[DFT-PBEsol] tetragonal Ba2ZnAg3Sn4 (P-4m2, tetragonal): density of states within about 0.2 eV of the Fermi level = 0.443 states/eV per atom
[DFT-PBEsol] MgCu2SiSSe3 (Cm), +1.6% biaxial strain in the (001) plane, other dimensions held: hole mass (harmonic mean over directions) = 0.379 m_e, energy relative to the unstrained cell = 5.098 meV/atom, mean in-plane stress, positive in tension = 2.384 GPa